Q: What does harmonic transition-state theory on rev-vdW-DF2 give for the reaction BH2F* → BHF* + H* on Mo(111) (remark: this method missed its lab check on barriers)?
A: The log10 of the forward rate constant in s⁻¹ (200 °C) is 11.5, the log10 of the forward rate constant in s⁻¹ (300 °C) is 11.8, the log10 of the forward rate constant in s⁻¹ (400 °C) is 12.1, the log10 of the backward rate constant in s⁻¹ (300 °C, per site at unit coverages) is 9.3 and the log10 of the reaction probability per collision from the gas (300 °C) is 0.0.

Q: What does harmonic transition-state theory on r²SCAN+rVV10//rev-vdW-DF2 give for RuOF(ads) → RuO(ads) + F(ads) on Ru(0001) at a Zn precoverage of 13.8 nm⁻² (in-plane cell area 1.02 nm²) (remark: the same calculation in rev-vdW-DF2 missed its lab check on clean surfaces' barriers)?
A: The log10 of the forward rate constant in s⁻¹ (200 °C) is 10.8, the log10 of the forward rate constant in s⁻¹ (300 °C) is 11.1 and the log10 of the forward rate constant in s⁻¹ (400 °C) is 11.4.